CHGNet 0.3.0 (machine-learned potential) gives monoclinic ordered In₀.₂₅Ga₀.₇₅N (space group No. 8) (ε_biax = +1% in the (100) plane) a strain energy per atom of 1.845 meV atom⁻¹ and a mean in-plane stress (negative in compression) of 2.310 GPa.
rev-vdW-DF2 predicts that trigonal CGePbSe (space group No. 156) has a formation energy from the elements of 0.4 eV per atom.